r2SCAN ΔSCF on HSE06 geometries predicts that a Si atom (bonded to 1 H at 1.47 Å, 1 O at 1.66 Å and 2 Si at 2.37 to 2.38 Å; bonded to the added H; 2.6 Å into the Si from the interface) at a regular Si-Si bond with added H and OH (charge 0; 0.6 Å into the Si from the interface) in a stack of Si(001) with an overlayer of SiO2 (model 2) (remark: atoms' shifts narrowly missed their lab check; one small model of the interface; the frozen core made Si's shifts 12% too large in test molecules) has a Si 2p binding energy shift with respect to the average in the interior of defect-free silicon of 1.03 eV.